Calculated properties

DFT (LDA) run on perovskite modification of LaLuO₃, (110) layer biaxially strained by 0%, P-1 space group, pseudocubic a axis no longer than b (remark: the same calculation in r2SCAN+rVV10 missed its lab check; r2SCAN+rVV10 missed a lab check of how strain shifts anatase's soft mode) finished: soft phonon frequency for polarization along a = 88 cm⁻¹, frequency of the soft mode polarized along b = 130 cm⁻¹, soft-mode frequency (E ∥ c) = 130 cm⁻¹, soft-mode fraction of the ionic dielectric constant along a = 0.44, soft-mode fraction of the ionic dielectric tensor component ε_ion,bb = 0.21, relative contribution of the soft mode to the lattice dielectric constant along c = 0.20
r2SCAN+rVV10 run on perovskite-phase SrZrO₃ with Nb occupying 1 of the Zr sites and N occupying 1 of the O sites in 8 formula units, minimum-energy configuration among those sampled, fully optimized, P1 symmetry, a ≤ b ≤ c in pseudocubic notation (remark: this method missed its lab check; the cell is polar, so this may be a frozen ferroelectric's response) finished: soft phonon frequency for polarization along a = 120 cm⁻¹, frequency of the soft mode polarized along b = 202 cm⁻¹, soft-mode frequency (E ∥ c) = 216 cm⁻¹, soft-mode fraction of the ionic dielectric constant along a = 0.17, soft-mode fraction of the ionic dielectric tensor component ε_ion,bb = 0.19, relative contribution of the soft mode to the lattice dielectric constant along c = 0.15
DFT-PBEsol run on Sr₃Hf₂O₇ member of the Ruddlesden-Popper homologous series, (001) film at 0% biaxial strain, space group Cmc2₁, the ideal Ruddlesden-Popper cell's axes a ≤ b (remark: the same calculation in r2SCAN+rVV10 missed its lab check; r2SCAN+rVV10 missed a lab check of how strain shifts anatase's soft mode) finished: soft phonon frequency for polarization along a = 93 cm⁻¹, frequency of the soft mode polarized along b = 93 cm⁻¹, soft-mode fraction of the ionic dielectric constant along a = 0.10, soft-mode fraction of the ionic dielectric tensor component ε_ion,bb = 0.10
DFT-PBEsol run on perovskite-phase BaTiO₃ with Ca occupying 1 of the Ba sites and Zr occupying 1 of the Ti sites in 8 formula units, single SQS realization in space group R3m, no external stress, a ≤ b ≤ c in the pseudocubic frame (remark: the same calculation in r2SCAN+rVV10 missed its lab check; the cell is polar, so this may be a frozen ferroelectric's response) finished: soft phonon frequency for polarization along a = 59 cm⁻¹, frequency of the soft mode polarized along b = 59 cm⁻¹, soft-mode frequency (E ∥ c) = 59 cm⁻¹, soft-mode fraction of the ionic dielectric constant along a = 0.31, soft-mode fraction of the ionic dielectric tensor component ε_ion,bb = 0.31, relative contribution of the soft mode to the lattice dielectric constant along c = 0.31
DFT (LDA) run on Ti-site co-substituted BaTiO₃ perovskite (1 In + 1 Ta, 8-f.u. cell), lowest-energy config. found, stress = 0, SG Cm, pseudocubic a ≤ b ≤ c (remark: the same calculation in r2SCAN+rVV10 missed its lab check; the cell is polar, so this may be a frozen ferroelectric's response) finished: soft phonon frequency for polarization along a = 133 cm⁻¹, frequency of the soft mode polarized along b = 133 cm⁻¹, soft-mode frequency (E ∥ c) = 167 cm⁻¹, soft-mode fraction of the ionic dielectric constant along a = 0.12, soft-mode fraction of the ionic dielectric tensor component ε_ion,bb = 0.12, relative contribution of the soft mode to the lattice dielectric constant along c = 0.26
DFT-PBEsol run on perovskite CaTiO3 with 1 W for Ti and 1 Ca vacancy in 8 formula units, lowest arrangement found, stress-free, space group P1, pseudocubic axes a ≤ b ≤ c (remark: the same calculation in r2SCAN+rVV10 missed its lab check; the perovskite cell's tilts and polarity may come from its cation order; the cell is polar, so this may be a frozen ferroelectric's response) finished: soft phonon frequency for polarization along a = 82 cm⁻¹, frequency of the soft mode polarized along b = 80 cm⁻¹, soft-mode frequency (E ∥ c) = 82 cm⁻¹, soft-mode fraction of the ionic dielectric constant along a = 0.11, soft-mode fraction of the ionic dielectric tensor component ε_ion,bb = 0.39, relative contribution of the soft mode to the lattice dielectric constant along c = 0.14
r2SCAN+rVV10 run on perovskite-phase SrTiO₃ with Nd occupying 4 of the Sr sites and Al occupying 4 of the Ti sites in 8 formula units, single SQS, fully relaxed, space group Cc, pseudocubic a ≤ b ≤ c (remark: this method missed its lab check; omits the quantum motion that keeps real SrTiO3 non-polar) finished: soft phonon frequency for polarization along a = 181 cm⁻¹, frequency of the soft mode polarized along b = 152 cm⁻¹, soft-mode frequency (E ∥ c) = 152 cm⁻¹, soft-mode fraction of the ionic dielectric constant along a = 0.43, soft-mode fraction of the ionic dielectric tensor component ε_ion,bb = 0.13, relative contribution of the soft mode to the lattice dielectric constant along c = 0.13
DFT-PBEsol run on rutile-phase TiO₂ in which, per 12 formula units, Sb occupies 4 of the Ti sites and 1 Ti site is left empty, lowest arrangement found, stress-free, space group Pmm2, the ideal rutile cell's axes a ≤ b (remark: the same calculation in r2SCAN+rVV10 missed its lab check; the rutile cell can't hold a distortion that may lower it; the cell is polar, so this may be a frozen ferroelectric's response; its symmetry isn't settled; undoped rutile TiO2 comes out much too soft) finished: soft phonon frequency for polarization along a = 2 cm⁻¹, frequency of the soft mode polarized along b = 2 cm⁻¹, soft-mode frequency (E ∥ c) = 86 cm⁻¹, soft-mode fraction of the ionic dielectric constant along a = 0.99, soft-mode fraction of the ionic dielectric tensor component ε_ion,bb = 0.99, relative contribution of the soft mode to the lattice dielectric constant along c = 0.69
r2SCAN+rVV10 run on anatase TiO₂:Mg,Sb (2 Mg and 4 Sb at Ti sites, 12-formula-unit cell), lowest-energy configuration in the search, zero-stress geometry, symmetry P-1, a ≤ b along the parent anatase axes (remark: this method missed its lab check) finished: soft phonon frequency for polarization along a = 272 cm⁻¹, frequency of the soft mode polarized along b = 104 cm⁻¹, soft-mode frequency (E ∥ c) = 387 cm⁻¹, soft-mode fraction of the ionic dielectric constant along a = 0.11, soft-mode fraction of the ionic dielectric tensor component ε_ion,bb = 0.25, relative contribution of the soft mode to the lattice dielectric constant along c = 0.16
DFT (LDA) run on perovskite modification of NaTaO₃, (111) film at 0% biaxial strain, space group Pnma, pseudocubic axes a ≤ b ≤ c (remark: the same calculation in r2SCAN+rVV10 missed its lab check; functionals give different space groups; r2SCAN+rVV10 missed a lab check of how strain shifts anatase's soft mode; the soft mode is very sensitive to the pseudopotentials) finished: soft phonon frequency for polarization along a = 98 cm⁻¹, frequency of the soft mode polarized along b = 98 cm⁻¹, soft-mode frequency (E ∥ c) = 107 cm⁻¹, soft-mode fraction of the ionic dielectric constant along a = 0.69, soft-mode fraction of the ionic dielectric tensor component ε_ion,bb = 0.69, relative contribution of the soft mode to the lattice dielectric constant along c = 0.82
DFT (LDA) run on Ca-substituted Ruddlesden-Popper Sr₅Ti₄O₁₃ (4 Ca on Sr sites per 2 f.u.), lowest-energy arrangement among those sampled, no residual stress, space group C2221, a ≤ b on the ideal Ruddlesden-Popper lattice (remark: the same calculation in r2SCAN+rVV10 missed its lab check) finished: soft phonon frequency for polarization along a = 110 cm⁻¹, frequency of the soft mode polarized along b = 110 cm⁻¹, soft-mode frequency (E ∥ c) = 179 cm⁻¹, soft-mode fraction of the ionic dielectric constant along a = 0.14, soft-mode fraction of the ionic dielectric tensor component ε_ion,bb = 0.14, relative contribution of the soft mode to the lattice dielectric constant along c = 0.11
DFT-PBEsol run on periodic (110) heterostructure of alternating BaTiO₃ and BaSnO₃ perovskite layers, alternating 1 and 1 cation layers, zero stress, space group P4mm, pseudocubic axes with a ≤ b (remark: the same calculation in r2SCAN+rVV10 missed its lab check) finished: soft phonon frequency for polarization along a = 97 cm⁻¹, frequency of the soft mode polarized along b = 97 cm⁻¹, soft-mode frequency (E ∥ c) = 133 cm⁻¹, soft-mode fraction of the ionic dielectric constant along a = 0.20, soft-mode fraction of the ionic dielectric tensor component ε_ion,bb = 0.20, relative contribution of the soft mode to the lattice dielectric constant along c = 0.34
DFT-PBEsol run on rutile-structured TiO₂ with V-for-Ti substitutions and Ti vacancies (4 and 1, respectively, per 12 f.u.), most stable of the configurations tested, unstressed P1 structure, axes as in ideal rutile with a ≤ b (remark: the same calculation in r2SCAN+rVV10 missed its lab check; the cell is polar, so this may be a frozen ferroelectric's response; undoped rutile TiO2 comes out much too soft) finished: soft phonon frequency for polarization along a = 64 cm⁻¹, frequency of the soft mode polarized along b = 64 cm⁻¹, soft-mode frequency (E ∥ c) = 71 cm⁻¹, soft-mode fraction of the ionic dielectric constant along a = 0.16, soft-mode fraction of the ionic dielectric tensor component ε_ion,bb = 0.27, relative contribution of the soft mode to the lattice dielectric constant along c = 0.14